Computed values

## Rb8Mo3O16As in P-1, No. 2
r²SCAN results
bulk elastic modulus: 29 GPa

## Th3Sc8Cs3S16 in R-3m, No. 166
GGA-PBEsol results
bulk elastic modulus: 61 GPa

## Ti7N8 in Fmm2, No. 42
r²SCAN results
bulk elastic modulus: 257 GPa

## CuNa3Se2 in R-3c, No. 167
r²SCAN results
bulk elastic modulus: 26 GPa

## MgEu4C3P2 in C2, No. 5
r²SCAN results
bulk elastic modulus: 62 GPa

## AgPd9Ir4Cr8Mg2 in Pm, No. 6
r²SCAN results
bulk elastic modulus: 158 GPa

## Fr2Si4O9 in P6_3/m, No. 176
r²SCAN results
bulk elastic modulus: 101 GPa

## K2NaInSb2 in Ibam
r²SCAN results
bulk elastic modulus: 20 GPa

## ordered Li2MgHf0.5Zr1.5N4 in R-3m, No. 166
r²SCAN results
bulk elastic modulus: 162 GPa

## ScGa3 in I4/mmm
r²SCAN results
bulk elastic modulus: 85 GPa

## LiTaMo3S8 in P63/mmc
r²SCAN results
bulk elastic modulus: 51 GPa

## Au2Ag in Immm, No. 71
r²SCAN results
bulk elastic modulus: 136 GPa